Q: What does GGA-PBE give for a neutral indium-site vacancy (V(In)) (site 4 of 5) in ordered InAs0.4Sb0.6 (Cm, No. 8) (30-atom cell) (remark: doubtful: the moment doesn't fit the electron count, so bands are partly filled on this k-mesh)?
A: The net spin magnetic moment per cell is 0.555 μB and the maximum site-projected spin moment is 0.082 μB.

Q: What does GGA-PBE give for copper incorporated on the magnesium sublattice (Cu(Mg)) (site 2 of 2) in ordered Mg0.6Zn0.4O (R-3m, No. 166) (1 in 12)?
A: The net spin magnetic moment per cell is 1 μB and the maximum site-projected spin moment is 0.599 μB.

Q: What does r²SCAN give for an atomically thin sheet of LiOH?
A: The ionisation energy is 5.45 eV.

Q: What does GGA-PBEsol give for Heusler MnCo2Sb (Fm-3m)?
A: The atomic volume is 13.0 Å³/atom.

Task: estimate the LDA result for a neutral Se vacancy (6-fold site) in CuCrSe2 (R3m) (28-atom cell, from the pure elements).
Answer: defect formation enthalpy ΔH_f 2.05 eV

Q: What does PET-OMat-S+D3(BJ) (machine-learned potential) give for PbHgTe2 (R3m, No. 160)?
A: The lowest q = 0 optical phonon frequency ν_opt (minus sign if imaginary) is 20.82 1/cm.

Task: estimate the LDA result for the (100) ordered InP0.2As0.8 surface (I-4m2, No. 119) (8.6 Å film).
Answer: ionisation energy 5.04 eV

Task: estimate the PW91 result for cubic AlAs.
Answer: calculated band gap 1.65 eV
Experiment gives AlAs (F-43m) a band gap of 2.2 eV (298 K).

Task: estimate the GGA-PBEsol result for HfZr3Mn8 (P3m1).
Answer: atomic volume 13.7 Å³/atom

Q: What does LDA give for the (110) Ba2AgSb surface (Fm-3m, No. 225) (11.6 Å film) (remark: doubtful: it includes the strain energy of another functional's geometry)?
A: The surface energy γ is 0.55 J m⁻².

Q: What does GGA-PBEsol give for F substituting for O in Cu2O (Pn-3m) (1 in 8)?
A: The a-axis lattice constant is 4.291 angstrom and the average bond length at the dopant site (4 nearest neighbors) is 1.999 angstrom.

Task: estimate the WC result for the (111) simple cubic Ge surface (Pm-3m, No. 221) (6.2 Å film).
Answer: work function 4.71 eV
In the lab, Ge (Fd-3m) shows a work function of 4.8 eV (single crystal, (111) face, 300 K, cleaved surface, photoelectric).

Task: estimate the SevenNet-l3i5 (machine-learned potential) result for a sheet of GeSb2Te4 (R3m) (1 layer) (remark: doubtful: it includes the strain energy of another functional's geometry).
Answer: ΔH_f -0.11 eV atom⁻¹

Q: What does PBE0@PBE give for the (10-10) α-GaN surface (8.4 Å film)?
A: The calculated band gap is 3.31 eV.
When bulk GaN (hexagonal, P63mc) is measured, the band gap is 3.5 eV (0 K).

Q: What does rSCAN give for the (10-10) Pt2Al3 surface (P-3m1, No. 164) (10.9 Å film)?
A: The work function is 4.77 eV.

Task: estimate the HSE06@PBE result for the (100) Cs2S3 surface (Cmc2_1, No. 36) (7.6 Å film).
Answer: electron affinity χ 2.04 eV

Task: estimate the LDA result for ordered Si0.5Ge0.5O2 (I4_1md, No. 109).
Answer: calculated band gap 3.30 eV

Q: What does r²SCAN give for Pb substituting for Bi in Bi2Ti4O11 (C2/m) (1 in 4)?
A: The calculated maximum bandgap in the neighbourhood of the Fermi energy is 2.120 eV and the calculated energy separation between the highest filled and lowest empty states is 0.037 eV.
In experiments on undoped Bi2Ti4O11 (monoclinic, C2/c), the optical gap is 3.24 eV (powder, UV-Vis diffuse reflectance).

Q: What does r²SCAN give for a neutral C interstitial in Be12Pt (I4/mmm) (52-atom cell)?
A: The density of states within about 0.4 eV of the Fermi energy is 0.156 states/eV per atom.

Q: What does HSE06@PBE give for the (110) ordered Cs0.5Rb0.5Cl surface (P4/mmm, No. 123) (13.5 Å film)?
A: The calculated band gap is 5.84 eV.

Q: What does GGA-PBEsol give for Zn5S2Te3 (R3m)?
A: The CBM effective mass is 0.10 m_e.

Task: estimate the PBEsol+U result for a neutral Ca vacancy in CaCuO2 (P4/mmm) (32-atom cell).
Answer: density of states within about 0.4 eV of the Fermi energy 0.291 states/eV per atom

Q: What does GGA-PBEsol give for the (100) surface of NbMo2 (Fmmm) (6.4 Å film) (remark: doubtful: it includes the strain energy of another functional's geometry)?
A: The surface energy γ is 3.51 J m⁻².

Q: What does GGA-PBE give for a neutral ruthenium-on-iridium antisite (Ru(Ir)) (site 2 of 2) in TiRuIr2O8 (Pmmm, No. 47) (24-atom cell, from the pure elements)?
A: The defect formation enthalpy ΔH_f is -0.74 eV.